First-principles data

Task: estimate the ωB97X-D3(BJ) result for gaseous Ru(CO)4(NMe3)⁻ (doublet, in loosely held pieces, anion of: tetracarbonyl(trimethylamine)ruthenium).
Answer: shortest Ru–C interatomic distance 1.884 angstrom and Ru-N internuclear distance 4.777 angstrom

Q: What does ωB97X-D3(BJ) give for gaseous RuEt(CO)⁺ (singlet, rearranged, cation of: carbonyl(ethyl)ruthenium) (remark: a ground state's spin is unsure)?
A: The shortest Ru–C interatomic distance is 1.824 angstrom.

Q: What does ωB97X-D3(BJ) give for gaseous RuEt(CO)2⁺ (singlet, cation of: dicarbonyl(ethyl)ruthenium)?
A: The shortest Ru–C bond length (central atom to ligand) is 1.835 angstrom, the longest center-to-ligand Ru–C distance is 2.001 angstrom, the smallest C–Ru–C bond angle is 88 ° and the maximum C-Ru-C angle is 103 °.

Task: estimate the ωB97X-D3(BJ) result for gaseous Ru(CO)(CNMe) (name: carbonyl(methyl isocyanide)ruthenium) (remark: a ground state's spin is unsure).
Answer: shortest Ru–C bond length (central atom to ligand) 1.781 angstrom, longest center-to-ligand Ru–C distance 1.816 angstrom and ∠C–Ru–C 87 °

Task: estimate the ωB97X-D3(BJ) result for gaseous Ru(CO)3 (name: tricarbonylruthenium).
Answer: shortest Ru–C bond length (central atom to ligand) 1.806 angstrom, longest center-to-ligand Ru–C distance 1.925 angstrom, smallest C–Ru–C bond angle 88 ° and maximum C-Ru-C angle 147 °

Q: What does PBE0-D3(BJ) give for gaseous RuCpH(CO)2?
A: The shortest Ru-C bond in the coordination sphere of the central atom is 1.856 angstrom, the maximum Ru-C distance between the central atom and its ligands is 2.273 angstrom, the interatomic distance between the central ruthenium atom and the hydrogen atom of the ligand is 1.588 angstrom, the IAO partial charge of the central Ru atom is 0.55 e and the Bader charge of the central Ru atom is 0.70 e.

Q: What does ωB97X-D3(BJ) give for gaseous Ru(CO)2(PH3) (name: dicarbonyl(phosphine)ruthenium)?
A: The shortest Ru–C bond length (central atom to ligand) is 1.785 angstrom, the longest center-to-ligand Ru–C distance is 1.893 angstrom, the Ru-P internuclear distance is 2.344 angstrom, the ∠C–Ru–C is 87 °, the smallest ∠(C–Ru–P) is 87 ° and the largest carbon–ruthenium–phosphorus bond angle is 174 °.